First-principles data

HISS predicts that NiAuIn2 (R3m) has a calculated band-gap energy of 0.00 eV.
DFT-r2SCAN predicts that tetragonal Li2TlGaTe4 (I-4, #82) (remark: without LO-TO splitting) has a highest Γ-point phonon frequency of 329 cm⁻¹.
DFT-r2SCAN gives rhombohedral Zr2SnN (R3m, #160) (at the lattice parameters of Ti2SnN) a phonon-induced electrical resistivity parallel to the basal plane at room temperature of 7.259 uOhm cm, a c-axis ρ_e-ph at room temperature of 31.04 uOhm cm, an electron-phonon coupling parameter of 0.299 and a 300 K electron mean free path of 13.71 nm.
PET-MAD-S 1.6 (machine-learned potential) predicts that orthorhombic Sr2PtO4 (Imma, #74) has a mean atomic volume of 16.0 Å3/atom.
DFT-HSE06 gives PdSbAs (Pmn21) a mean atomic volume of 21.0 Å3/atom.
DFT-PBEsol gives Ag4Cl3Br (I-42m) (-1.5% uniaxial strain along [001]) (remark: doubtful) an orientationally averaged electronic relative permittivity ε_r,∞ of 4.420 and a n_avg (long-wavelength limit, mean over directions) of 2.102.
DFT-PBEsol gives rhombohedral Zr2VMn (R-3m, #166) an aggregate shear-wave velocity V_S of 2.405 km s⁻¹ and a Θ_D (elastic) of 315.5 K.
PET-MAD-S 1.6+D3(BJ) (machine-learned potential) gives hexagonal ZnMoN2 (P63/mmc, #194) (ε_biax = +1.5% in the (10-10) plane, all other strains zero) (remark: without LO-TO splitting) a highest Γ-point phonon frequency of 737 cm⁻¹.